Simulation summary

crystal; symmetry; system; theory; remark; result
amorphous In-Zn oxide (In:Zn = 5:1); -; "H atom (of a hydroxyl; nearest O at 0.973 and 2.26 Å; its O has Zn at 2.25 Å (which has 4 O), In at 2.25 Å (4 O), In at 2.40 Å (6 O)) at interstitial H (charge -1; as a hydroxyl; nearest metals Zn at 2.5 Å, Zn at 2.7 Å, In at 2.8 Å, In at 2.8 Å and In at 2.9 Å)"; DFT (r2SCAN); "such values missed their lab check, which had only other elements; a learned potential made the glass; it may ionize in a larger cell; metals trap two of the electrons, and in HSE06 such forms are almost never as stable as charge +1"; "²H quadrupole coupling constant C_Q 0.283 MHz; ηQ 0.03"
the reaction Ir(CH2CHCH2)(CO)3(g) + 1/3 NH3(g) → Ir(s) + 3/2 C2H2(g) + 3 CO(g) + 3/2 H2(g) + 1/6 N2(g); -; -; ωB97M-V with measured sublimation enthalpies; this method missed its lab check; 298 K reaction enthalpy 4.23 eV
reaction Al(N(CH3)2)3* → Al(N(CH3)2)2* + N(CH3)2* on Al-terminated θ-CuAl2(001) precovered with 1.1 iPr-amd per nm²; -; 1.83 nm² cell, iPr-amd: N,N'-diisopropylacetamidinate; harmonic transition-state theory on r2SCAN+rVV10//rev-vdW-DF2; "the same calculation in rev-vdW-DF2 missed its lab check on clean surfaces' barriers; the surface itself rearranges; may be too fast, as any rise to the separated fragments isn't counted"; "log10(kf/s⁻¹) at 200 °C 0.5; log10(kf/s⁻¹) at 300 °C 2.8; log10(kf/s⁻¹) at 400 °C 4.4"
Sc- and V-codoped o-HfO2 (Pca2₁), Sc at 6.25% and V at 6.25% of the cation sublattice; -; zero external stress, one Hf28Sc2V2O64 SQS supercell, one domain, index 1 for the long axis and 3 for the polar axis, pointing along P relative to fluorite; DFT (r2SCAN); not checked against measurements; "C44 80 GPa; C55 58 GPa; C66 99 GPa"
Zn segregant at the N-terminated Ir(111)/TiN(111) coincidence interface; -; areal solute density 1/1.02 nm⁻², commensurate 16:13 surface cells, θ = 13.9°, ε(TiN) = 0.8%, 0.8%; RPBE; "the same calculation in r2SCAN missed its lab check; an idealized interface, with no sites tried inside the TiN"; Rice-Wang strengthening energy per solute atom (positive = strengthening, negative = embrittling), solute remaining on the Ir surface -1.44 eV
wurtzite AlN; P63mc; B on Al's site next to Y on Al's site, charge +1, spin 1/2, about Cs symmetry, nucleus: B with 3 N at 1.46 to 1.53 Å, part of the defect, 2.82 Å from the atom with the most spin; PBEsol on HSE06 geometries; -; "isotropic hyperfine parameter a for ¹¹B 2.18 MHz; dipolar hyperfine coupling T of ¹¹B (A∥ = a_iso + 2T) 0.59 MHz; nuclear quadrupole coupling constant of ¹¹B 3.28 MHz; site spin magnetisation (Voronoi-cell integration) 0.003 electrons"
MgO (magnesium oxide); Fm-3m, no. 225; Ti_Mg–H_i pair, charge-state-specific ground-state geometry; DD-r2SCAN; "the supercell may bias an open shell's anisotropy; not checked against measurements"; "formation energy shift per percent of tensile biaxial (001) strain, q = -1, at EF = EV -206 meV/%; rate of change of the formation energy with uniaxial-stress tensile strain along [110], q = -1, Fermi energy at the valence band edge, lowest value over orientations -101 meV/%; maximum strain derivative of the defect formation energy over orientations, uniaxial tension along [110], charge state -1, Fermi level at the VBM -92 meV/%"
monoclinic HfO2; P21/c, no. 14; Ca_Hf–N_O pair, charge 0, spin 1/2, on the O site with 3 Hf at a mean 2.08 Å, about C1 symmetry, nucleus: Hf with 7 O at 2.07 to 2.24 Å and 1 N at 2.28 Å, 2.28 Å from the atom with the most spin; hybrid DFT (HSE06); -; "site spin magnetisation (Voronoi-cell integration) -0.009 electrons; p contribution to the site's PAW-sphere spin magnetisation -0.001 electrons; Nd↑ − Nd↓ in the atom's PAW sphere -0.010 electrons"
SiH2Cl2* ⟶ SiH2Cl* + Cl* on a 8.9 nm⁻² Cl-precovered, Si-terminated Mo3Si(110) surface; -; slab area 1.35 × 10⁻¹⁴ cm² per cell; rev-vdW-DF2; "the layer rearranges into a higher form than its reference, and a lower one may exist; DFT didn't follow the whole path"; "stretched Cl-Si bond length in the TS geometry (bond breaking) 2.53 Å; magnitude of the imaginary frequency at the transition state in the rigid-slab approximation 175 cm-1; net adsorbate charge at the transition state from Bader analysis -0.34 e; ZPE(TS) − ZPE(reactant state) -0.02 eV"
short-circuited Ni(001)/PbZr0.5Ti0.5O3(001)/Ni(001) capacitor with a tetragonal P4mm film; -; 16 cation planes thick, ending in (Zr,Ti)O2 below and PbO above, ordered alloy, fcc Ni strained to fit the film, single domain, polarized away from the top interface, planes counted from the interface that the polarization points away from; r2SCAN+rVV10; "not checked against measurements; an interface reacted"; "out-of-plane polar off-centering of cations relative to anions in cation plane 1 0.87 Å; out-of-plane polar off-centering of cations relative to anions in cation plane 2 0.34 Å; out-of-plane polar off-centering of cations relative to anions in cation plane 3 0.39 Å; out-of-plane polar off-centering of cations relative to anions in cation plane 4 0.30 Å; out-of-plane polar off-centering of cations relative to anions in cation plane 5 0.41 Å; out-of-plane polar off-centering of cations relative to anions in cation plane 6 0.31 Å"
first intermediate along the pathway for aqueous In–P cleavage by H2SO4 in InP modeled as the In(OH)2(H2O)-PH2 cluster; -; "3 further explicit waters, etchant at 1 mol/L, its parts already together, a path on which the metal first binds the new group; at this point: with the bond whole and no new group other than water on the metal"; B3LYP-D4/C-PCM; -; In-P bond distance (bond to the leaving group) 2.661 Å
Pca2₁ Hf0.5Zr0.5O2 with 6.25% Er on cation sites, compensated by vacancies on 1.56% of O sites; -; film orientation (111), +2% biaxial strain, single quasi-random Hf15Zr15Er2O63 supercell, lowest unconstrained path located for switching 32 formula units; HSE06 on r2SCAN+rVV10 geometries; 4f levels left out; calculated Eg (at the transition state) 5.29 eV
V_Si near the SiO2/Si(111) interface; -; 3.8 Å deep on the Si side of interface 2, 4 Si bonds at the site; hybrid DFT (HSE06); "one site in one model; the defect moves or rebonds away from this site"; "net spin magnetic moment in charge state 0 0.00 Bohr magnetons; shortest Si-Si distance across the vacancy in charge state 0 2.51 Å"
HfO2/SiO2 on Si(110); -; "O atom (bonded to 2 Hf at 1.89 to 2.06 Å with an angle of 132°; 3.4 Å from the defect's centre; 3.2 Å into the amorphous HfO2 from the SiO2/HfO2 interface nearest the channel's lower face) at interstitial H (charge -1; 3.7 Å into the amorphous HfO2 from the SiO2/HfO2 interface nearest the channel's lower face) in a stack"; PBEsol ΔSCF on HSE06 geometries; "atoms' shifts narrowly missed their lab check; one small model of the interface; includes a wider rearrangement of the stack; includes this model's interface dipole"; "O 1s CLS vs. the average BE in the interior of the defect-free a-SiO2 layer atop the channel -2.63 eV; initial-state term of the O 1s binding-energy shift relative to the average line in the amorphous SiO2 on the channel's top face without the defect -1.37 eV; relaxation (final-state) component of the O 1s BE shift with respect to the mean line in the undefected amorphous SiO2 on the channel's upper face -1.26 eV"
layer of adsorbed cyclopentadienyl (Cp) on the Al-terminated (100) surface of NiAl; -; slab area 1.49 × 10⁻¹⁴ cm² per cell; r2SCAN+rVV10//rev-vdW-DF2; not checked against measurements; "adlayer formation energy per adsorbate at 0.7/nm², with gaseous CH4 and H2 as reference states 4.28 eV; adlayer formation energy per adsorbate at 1.3/nm², with gaseous CH4 and H2 as reference states 4.35 eV; adlayer formation energy per adsorbate at 2.0/nm², with gaseous CH4 and H2 as reference states 4.39 eV; adlayer formation energy per adsorbate at 2.7/nm², with gaseous CH4 and H2 as reference states 4.41 eV; adlayer formation energy per adsorbate at 3.3/nm², with gaseous CH4 and H2 as reference states 4.83 eV; adlayer formation energy per adsorbate at 4.0/nm², with gaseous CH4 and H2 as reference states 5.19 eV"
aqueous [Mn(C2H4NO2)2(H2O)2] complex; -; "distorted octahedral, sextet, ligand bound by 2 amine N and 2 carboxyl O; ligand, in any protonation state: glycinate"; B3LYP-D4/C-PCM with no outer waters; -; "distance from the most positive H to its bonded O atom 0.971 Å; vibrational ZPE 488.9 kJ/mol; co-ordination number of the manganese centre 6"
short-circuited TaN(111)/Hf0.5Zr0.5O2(001)/TaN(111) capacitor with a polar Pca2_1 film and Ta-terminated electrodes; -; 8 cation planes thick, ordered alloy, rock-salt TaN strained to fit the film, abrupt single-domain model, polarization counted from cubic fluorite, with 1/2 O removed for each outermost cation at its top interface; TASK on r2SCAN+rVV10 geometries; "not checked against measurements; an electrode reconstructed"; average electron barrier of the two contacts, poled up minus poled down -0.91 eV
gaseous AsMe2(NEt2); -; name: (diethylamino)dimethylarsine; ωB97M-V without VV10//ωB97X-D3(BJ); not checked against measurements; mean static electronic polarisability 17.5 Å3
otherwise H-terminated Si(110); -; "band of the bend of SiH bonded to Ge and two Si (mixed with the bend of SiH bonded to three Si; 3 modes per cell) beside the reacting site before the step SiH2Cl2(g) → SiHCl2* + H* (at two bonded surface atoms (bare Ge and bare Ge)), computational cell 1.3 nm² in area"; r2SCAN+rVV10; -; "ω_harm (intensity-weighted mean) 629 cm-1; harmonic frequency with H replaced by D 471 cm-1"
wurtzite AlN with Mg on 8.33% of the cation sites and Zr on 8.33% of the cation sites; -; (0001) film at -2% biaxial strain, one quasi-random Al40Mg4Zr4N48 cell, uniform polarization reversal through the layered hexagonal structure; DFT (r2SCAN); not checked against measurements; "ferroelectric switching energy barrier 475.3 meV per formula unit; energy difference between the reversed and initial states at fixed dopant positions 5.8 meV per formula unit; switched charge density along c divided by two (Ps) 134.5 μC/cm²"
α-quartz SiO2(0001) + 3.5 HCl nm⁻² (added to the bare, siloxane-closed surface); -; recoil ejection of H from the surface, 5.906 eV H recoil perpendicular to and away from the surface, outermost site, 1 H–O surface bond, cell area 1.44 nm², 0 K, one run; r2SCAN molecular dynamics; -; "maximum restoring force F_max on H 6.08 eV/Å; displacement of H along the outward surface normal at the maximum restoring force 0.44 Å; polar ejection angle θ as the H clears the surface 32 deg; parallel kinetic energy E∥ of H on clearing the surface 0.10 eV; lattice kinetic energy as the departing H atom clears the slab 0.08 eV; greatest atomic displacement in the substrate at the instant the recoiling H escapes 0.16 Å"
amorphous indium gallium zinc oxide with an atomic ratio of In:Ga:Zn = 1:4:1; -; "O atom (bonded to 1 In and 2 Ga; 3.31 Å from the defect) at an O vacancy (charge 0; the missing O was bonded to 3 Ga; nearest metals Ga at 1.4 Å, Ga at 1.7 Å, Ga at 2.4 Å, Ga at 3.5 Å and In at 3.6 Å)"; HSE06 on r2SCAN geometries; "such values missed their lab check; a learned potential made the glass"; C_Q(¹⁷O) 5.63 MHz
shorted capacitor of tetragonal (P4mm) PbZr0.5Ti0.5O3 (001) between Ru(0001) electrodes; -; 11 cation planes thick, ending in (Zr,Ti)O2, ordered alloy, hcp Ru strained to fit the film, abrupt single-domain model, planes counted from the interface that the polarization points away from; r2SCAN+rVV10; not checked against measurements; "average cation charge from Bader analysis in cation layer 7 2.46 e; average cation charge from Bader analysis in cation layer 8 1.40 e; average cation charge from Bader analysis in cation layer 9 2.45 e; average cation charge from Bader analysis in cation layer 10 1.38 e; average cation charge from Bader analysis in cation layer 11 2.20 e"
bare TiC(100) surface; -; ordered monolayer of the amine C4H11N (R-NH2 → RNH2*, R = butyl); r2SCAN+rVV10 on rev-vdW-DF2 geometries; "not checked against measurements; a small difference, which magnifies errors"; "reaction energy per additional molecule as coverage goes from 3.57 to 4.29 nm⁻² (negative if favourable) -0.9 eV; reaction energy per additional molecule as coverage goes from 4.29 to 5.36 nm⁻² (negative if favourable) -0.9 eV"
sinoite (Si2N2O); -; vanadium at the Si position, spin-polarized, total moment 0 μB at charge state +1 and 1 μB at charge state 0; DD-r2SCAN; such barriers missed their lab check, and real ones can be far lower; "hole capture barrier Eb (classical, CCD, initial charge state q = 0) 0.35 eV; Marcus hole-capture barrier, q = 0 0.31 eV"
gaseous Ir(OMe)2; -; name: dimethoxoiridium; G0W0@ωB97X-D3(BJ)//ωB97X-D3(BJ); "not checked against measurements; a ground state's spin is unsure"; "EB of occupied level 13 (numbered from the HOMO, degenerate levels grouped) 17.6 eV; EB of occupied level 14 (numbered from the HOMO, degenerate levels grouped) 22.4 eV; EB of occupied level 15 (numbered from the HOMO, degenerate levels grouped) 23.0 eV; EB of occupied level 16 (numbered from the HOMO, degenerate levels grouped) 31.0 eV; EB of occupied level 17 (numbered from the HOMO, degenerate levels grouped) 31.6 eV"
β-Si3N4(0001) with 6.0 F and 6.0 NH per nm²; -; etch step (*N)2(*NH)SiF + HCl(g) → (*N)(*NH)SiClF + *NH (HCl breaking the Si-N back bond (to *N)), 1.50 nm² cell; HSE06-D3(BJ)//r2SCAN+rVV10; not checked against measurements; "energy of adsorption before reaction (negative = favourable) -0.28 eV; reaction energy from separated reactants to product 1.39 eV; reaction energy from separated reactants to product at the most favorable site found 0.57 eV"
amorphous Ga-Zn oxide (Ga:Zn = 1:5); -; "Zn atom (bonded to 4 O; 3.77 Å from the defect) at interstitial H (charge -1; as a hydroxyl; nearest metals Zn at 2.3 Å, Zn at 2.3 Å, Ga at 2.4 Å, Zn at 2.4 Å and Zn at 2.6 Å)"; DFT (r2SCAN); "not checked against measurements; a learned potential made the glass; it may ionize in a larger cell; metals trap two of the electrons, and in HSE06 such forms are almost never as stable as charge +1; without the cell's charged background, about 0.2 eV higher per unit of positive charge; with the core hole its sign may differ"; "Zn 1s binding energy shift in the initial-state approximation, relative to the Zn mean in the pristine film -0.13 eV; initial-state Zn 1s core-level binding energy shift relative to the same atom in the defect-free structure -0.11 eV"
elementary step Zr(CH3)* → Zr(CH2)* + H* on D0₂₃-type ZrAl3(110) with Al termination; -; -; rev-vdW-DF2; the barrier may be too low, as DFT didn't follow the whole path; "stretched C-H bond length in the TS geometry (bond breaking) 1.64 Å; magnitude of the imaginary frequency at the transition state in the rigid-slab approximation 988 cm-1; net adsorbate charge at the transition state from Bader analysis -0.29 e; ZPE(TS) − ZPE(reactant state) -0.11 eV"
bare a-Al2O3; -; "surface Al atom (bonded to 3 O, and to Cl of the adsorbate; 0.1 Å below the adsorbate-free surface's top heavy atom) beside intact adsorbed TiCl4, θ = 0.90 nm⁻²"; r2SCAN+rVV10; "one small patch, and a learned potential made the glass; at best metastable, as a reacted form is lower"; "minimum bond distance r_min(Al–O) 1.68 Å; largest bonded Al–O distance 1.78 Å; aluminum–chlorine bond distance to the adsorbate 2.22 Å"
wurtzite GaN; P63mc, no. 186; K_Ga center, spin-3/2 center with charge +1, near-Cs symmetry; DD-PBE0 on HSE06 geometries; "a state with opposed spins is lower; the ground state is unsure"; "total spin population on the Ga atoms -0.05 electrons; total spin population on the K atoms 0.11 electrons; total spin population on the N atoms 2.94 electrons"
a-LaAlO3; -; reaction Al-O + NH3 → Al-NH2 + H-O of one molecule with one Al-O bond, attack on Al with 4 O ligands, at one bond of length 1.78 Å selected for a low TS, leaving O attached to 2 Al and 2 La at 99°, 109° and 136° relative to the bond; rev-vdW-DF2 on r2SCAN+rVV10 geometries; "barely checked against measurements; a learned potential made the glass; other bonds change too; probably about 0.2 eV too low, to judge by coupled cluster on molecules; the search is unsure in glasses with a metal; includes a lasting rearrangement of the glass"; transition-state energy relative to the gas-phase molecule and pristine glass 0.64 eV